Formula & Symmetry & Case & Functional & Average outward relaxation of the first-neighbor shell around the defect [Å] & Displacement d_max of the most displaced host atom [Å] \\
\hline
rhombohedral GaCu₄P₁₀ & #160 & neutral P vacancy defect (site 4 of 4), 30-atom cell & r²SCAN & -0.532 & 1.754 \\
trigonal Cu₂NiCo & #156 & neutral Ni vacancy defect, 36-atom cell & r²SCAN & -0.024 & 0.040 \\
monoclinic In₄PdCa & #11 & neutral Pd vacancy defect, 24-atom cell & r²SCAN & -0.104 & 0.306 \\
monoclinic ordered Zr₀.₅Ti₀.₅Se₂ & #12 & neutral Ti antisite on the Zr site, 36-atom cell & r2SCAN+D3(BJ) & -0.099 & 0.104 \\
tetragonal SnZn₂La₅ & #140 & neutral Sn antisite on the Zn site, 32-atom cell & r²SCAN & 0.084 & 0.203 \\
triclinic YSrO & #2 & neutral O vacancy defect (site 1 of 2), 36-atom cell & r²SCAN & 0.042 & 0.055 \\
tetragonal Bi₂SnCd & #122 & neutral Cd vacancy defect, 32-atom cell & r²SCAN & -0.432 & 0.470 \\
tetragonal AlGaNi₂Co₂Ti₂ & #115 & neutral Co antisite on the Ti site (site 2 of 2), 32-atom cell & r²SCAN & -0.013 & 0.039 \\
tetragonal CoSmSb₂ & #129 & neutral Co vacancy defect, 32-atom cell & GGA-PBEsol & -0.147 & 0.175 \\
CrPt6Sb & P4/mmm & neutral Pt vacancy (next to 8 Pt and 4 Sb), 32-atom cell & r²SCAN & -0.060 & 0.095 \\
rhombohedral Cd₆S₄SeTe & #146 & neutral S vacancy defect (site 1 of 2), 24-atom cell & r²SCAN & -0.032 & 0.719 \\
tetragonal CoLaSb₂ & #129 & neutral La vacancy defect, 32-atom cell & r²SCAN & -0.010 & 0.133 \\
Cd7Se2Te5 & R3m & neutral Cd vacancy (site 1 of 7), 42-atom cell & r²SCAN & -0.258 & 0.285 \\
orthorhombic Zn₄AuPtLa₂ & #38 & neutral La vacancy defect (next to 3 Au and 10 Zn), 32-atom cell & r²SCAN & -0.163 & 0.679 \\
rhombohedral Cd₇S₃SeTe₃ & #160 & neutral Te vacancy defect (site 3 of 3), 42-atom cell & r²SCAN & -0.393 & 0.692 \\
trigonal ZnHg₂Mg₃Te₆ & #156 & neutral Mg vacancy defect (site 3 of 3), 36-atom cell & r²SCAN & -0.129 & 0.148 \\